DFT (PBE) gives CoZnVGe₂ in Pmma a net moment of 0.00 μB/atom.
revPBE gives L12 FePd₃ a net moment of 1.08 μB/atom. As measured, FePd3 (Pm-3m) has a saturation moment per atom of 1 μB (Cu3Au type, approximate value).
DFT (PBE) gives CoAg in P-6m2 (ε_[1-100] = -1.2%, uniaxial) a net moment of 0.87 μB/atom.
SCAN gives MnS in P6₃/mmc (lattice parameters set to MnSe values) (remark: doubtful: it relaxed to a cell whose proportions differ from the given one's by over 8%) a net moment of 2.50 μB/atom.
PBE+U gives TlNiSnO₄ in P-3m1 a net moment of 0.00 μB/atom.
DFT (PBE) gives Cu7Co in Pmmm a net moment of 0.19 μB/atom.
r2SCAN meta-GGA gives Ni₃AuO₄ in P4₂mc a net moment of 0.00 μB/atom.
r2SCAN meta-GGA gives SrFe₂GeO₆ in P4/mmm (at 2 GPa) a net moment of 0.75 μB/atom.
r²SCAN+rVV10 gives CuCrNI in R3m (at 4 GPa) (remark: not the ground state) a net moment of 0.79 μB/atom.
DFT (PBEsol) gives IrCo2Ni in P4/mmm (at 16 GPa) a net moment of 0.96 μB/atom.
DFT-LDA predicts that TiPtSe2Te2 in P-3m1 (at 2 GPa) has a net moment of 0.01 μB/atom.
SCAN gives Co₂Ni in I4/mcm a net moment of 1.52 μB/atom.
SCAN predicts that PtNiO₂ in R-3m (remark: not the ground state) has a net moment of 0.27 μB/atom.
DFT (PBEsol) gives MnCoB in Pnma (remark: not the ground state) a net moment of 0.37 μB/atom.
DFT (PBE) predicts that Co3Ni4Ag in P2/m (on the lattice of Co3Ni4Cu) has a net moment of 0.95 μB/atom.
PBE+rVV10L predicts that NiAs-type CrSb in P63/mmc has a net moment of 1.41 μB/atom.
vdW-DF-C09 predicts that FeNiB₂ in Amm2 has a net moment of 0.21 μB/atom.
DFT (PBEsol) predicts that MnPtFe₆ in P4/mmm (remark: doubtful) has a net moment of 0.91 μB/atom.
DFT (PBE) gives LaFeS₃ in R3m (at 3 GPa) a net moment of 0.00 μB/atom.
DFT (PBE) gives CrTiCN in Cm (at 4.5 GPa) a net moment of 0.00 μB/atom.
PBE+U predicts that EuRhP in P2₁3 has a net moment of 2.33 μB/atom.
DFT-LDA gives VSnSSe₃ in P3m1 a net moment of 0.16 μB/atom.
r2SCAN meta-GGA predicts that Fe2CoPt in Pmmm has a net moment of 2.01 μB/atom.
DFT (PBE) gives LiPrTl₂ in R-3m (under biaxial strain of -1.2% in the (10-10) plane) a net moment of 0.00 μB/atom.